Formula  Space group  Case  Functional  Energy relative to the unstrained cell [meV/atom]  Mean in-plane stress, positive in tension [GPa]
L12 Pt3In  #221  biaxial ε∥ = -0.8%, (111) plane  SevenNet-l3i5 (machine-learned potential)  1.773  -2.183